hybrid DFT (HSE06) gives Cs2YMg3F12 in R-3m a computed energy gap for one spin direction of 9.18 eV.

In experiments on Si (Fd-3m), the refractive index is 3.4 (infrared) and the refractive index is 3.5 (mid-infrared). r2SCAN shifted to the HSE06 gap predicts that silicon in Pbam has a refractive index n along [100] at λ = 589 nm of 4.08, a refractive index at 589 nm for light polarized along b of 3.85 and a refractive index n in the crystallographic c direction at λ = 589 nm of 3.80.

DFT (r2SCAN) gives NaRaBO3 in C2/m a number of 2p electrons per boron atom in filled states of 1.1, a centre of gravity of the occupied B 2p states with respect to the top of the valence band of -3.75 eV, a number of 2p electrons per oxygen atom in filled states of 5.2 and a centre of gravity of the occupied O 2p states with respect to the top of the valence band of -2.12 eV.

r2SCAN+rVV10 predicts that AgInGeSe4 in I-4 has a V_zz at the Ge nucleus of 2.03 ×10²¹ V/m², a η_Q(Ge) of 0.00, an absolute value of the nuclear quadrupole coupling constant of germanium of 9.64 MHz, a position of the highest-frequency peak in the germanium NQR spectrum of 1.61 MHz, a V_zz at the Se nucleus of -26.8 ×10²¹ V/m² and a η_Q(Se) of 0.97.